Ba2RhCu2 (R-3m, #166) / DFT (r2SCAN) / (ρλ)_c 18.93 10⁻¹⁶ Ω m²
PbSn2ZnSe2S2 (Cm) / MACE-MPA-0 (machine-learned potential) / average volume per atom 27.6 Å^3/atom
Si3Ge7 (R3m, #160), +2% biaxial strain in the (0001) plane / B1WC / calculated minimum direct band gap 0.757 eV
K2Na2OSe (P4mm, #99), -1.6% biaxial strain in the (100) plane / DFT-PBEsol / average volume per atom 21.7 Å^3/atom
HfSSe (P3m1, #156), -1.6% biaxial strain in the (0001) plane / PBE0-1/3 / calculated energy gap 1.85 eV
Ca2LaAlO (P4/mmm, #123) / DFT (LDA) / average volume per atom 22.4 Å^3/atom
TiCrC2 (R3m, #160) / MGGAC / electronic density of states near the Fermi level (within about 0.2 eV) 0.073 states/eV per atom
Li2BaCaP2 (P-3m1, #164) / hybrid DFT (HSE06) / heat of formation -1.09 eV per atom
HfMoC2 (R3m) / DFT (r2SCAN) / volumetric mass density 10.86 g/cm3 / average nearest-neighbor distance ⟨d_NN⟩ 2.211 angstrom / cell parameter a 3.115 angstrom / c 16.29 angstrom / average of the 6 shortest interatomic distances from the Hf site 2.295 angstrom
TaW3Ru2 (Cmm2, #35) / SOGGA / average volume per atom 15.2 Å^3/atom
MgVI4 (P2/m, #10) / vdW-DF-cx / magnetization M 0.50 μ_B/atom
ZrTaC2 (R-3m, #166) / DFT (r2SCAN) / bulk resistivity at room temperature 17.7 micro-ohm cm
ScAgGa2 (Fm-3m, #225) / DFT-PBEsol / bulk elastic modulus 89 GPa
TiPtCu (P4/nmm, #129), on the lattice of TiPtAu / DFT-PBEsol / electronic density of states near the Fermi level (within about 0.2 eV) 0.442 states/eV per atom / free-carrier plasma energy averaged over all directions 3.813 eV / Drude ħω_p (ab-plane component) 4.160 eV / unscreened plasma frequency along c 3.001 eV / mean ρ_0 × λ over crystal directions 16.05 10⁻¹⁶ Ω m² / ρλ figure of merit for basal-plane transport 13.78 10⁻¹⁶ Ω m²
Al5N2P2Sb (R3m, #160), on the lattice of Ga5N2P2Sb / DFT (r2SCAN) (remark: without LO-TO splitting) / highest phonon wavenumber at q = 0 (without LO–TO splitting) 713 cm^-1
CaYIr3Rh (R3m) / DFT-PBEsol / average volume per atom 17.4 Å^3/atom